## ScSiZr₂ [I4̄m2]
PET-OMAD-S (machine-learned potential) results
average volume per atom: 19 Å3/atom

## AuBa₂Mg [Amm2]
DFT-HSE06 results
calculated VBM–CBM gap: 0.0 eV

## Ba2SrLa4O9 [R3]
MACE-MPA-0 (machine-learned potential) results
average volume per atom: 20 Å3/atom

## S₅Se₅Sn₂Ti₃ [P3m1], at 8 GPa
r2SCAN+D3(BJ) results
relative volume change: -13.63 %